First-principles data

## the gas-phase reaction Ti(OEt)4 → Ti(OH)(OEt)3 + C2H4
transition-state theory on ωB97M-V//PBE0-D3(BJ) results
remark: not checked against measurements
decadic logarithm of k∞ in s⁻¹ at a temperature of 200 °C: -16.1
decadic logarithm of k∞ in s⁻¹ at a temperature of 300 °C: -10.9
decadic logarithm of k∞ in s⁻¹ at a temperature of 400 °C: -7.2

## gas-phase reaction TaF4(NMe2) → TaHF4 + MeN=CH2
transition-state theory on ωB97M-V//PBE0-D3(BJ) results
remark: not checked against measurements; the saddle lies below the separated products
decadic logarithm of k∞ in s⁻¹ at a temperature of 200 °C: -7.6
decadic logarithm of k∞ in s⁻¹ at a temperature of 300 °C: -4.0
decadic logarithm of k∞ in s⁻¹ at a temperature of 400 °C: -1.4

## gas-phase reaction La(vinyl)3 → LaH(vinyl)2 + C2H2
transition-state theory on ωB97M-V//PBE0-D3(BJ) results
remark: not checked against measurements; the saddle lies below the separated products
decadic logarithm of k∞ in s⁻¹ at a temperature of 200 °C: -4.6
decadic logarithm of k∞ in s⁻¹ at a temperature of 300 °C: -0.9
decadic logarithm of k∞ in s⁻¹ at a temperature of 400 °C: 1.3

## gas-phase reaction Zr(vinyl)(NMe2)3 → ZrH(NMe2)3 + C2H2
transition-state theory on ωB97M-V//PBE0-D3(BJ) results
remark: not checked against measurements
decadic logarithm of k∞ in s⁻¹ at a temperature of 200 °C: -7.8
decadic logarithm of k∞ in s⁻¹ at a temperature of 300 °C: -4.1
decadic logarithm of k∞ in s⁻¹ at a temperature of 400 °C: -1.4